{"formula": "Dy3Ni3Cu(010) surface", "sg": "Cmcm, no. 63", "case": "no spin", "xc": "r²SCAN", "γ_surf [J m-2]": 1.35}
{"formula": "Li8Ba3Sr3Si4N12", "sg": "P2, no. 3", "xc": "r²SCAN+rVV10", "crystal density [g/cm3]": 4.43, "energy above the convex hull of competing phases [meV per atom]": 9, "atomization energy per atom [eV/atom]": 4.48}